DFT results

alpha-quartz silica (P3₂21), point defect Os_{Si}, charge +1, spin 1/2, about C2 symmetry, nucleus: O with 2 Si at 1.60 to 1.63 Å, 3.47 Å from the atom with the most spin, mean of 2 alike by DD-PBE0 on HSE06 geometries -> ¹⁷O isotropic hyperfine coupling constant -0.54 MHz, electron–nuclear dipolar coupling constant T for ¹⁷O (A∥ = A_iso + 2T) -0.38 MHz, quadrupolar coupling constant χ of oxygen-17 -5.45 MHz, atomic spin population (Voronoi partitioning) 0.001 electrons
monoclinic HfO2 (P21/c), Sn on Hf's site next to a vacancy of O, charge +1, spin 1/2, on the O site with 3 Hf at a mean 2.08 Å, about C1 symmetry, nucleus: O with 2 Hf at 2.01 to 2.07 Å and 1 Sn at 2.17 Å, 2.17 Å from the atom with the most spin by r2SCAN on HSE06 geometries (remark: this charge is never the stable one; in a test radical the isotropic part was over 25% off the all-electron value) -> ¹⁷O isotropic hyperfine coupling constant -61.0 MHz, electron–nuclear dipolar coupling constant T for ¹⁷O (A∥ = A_iso + 2T) -18.0 MHz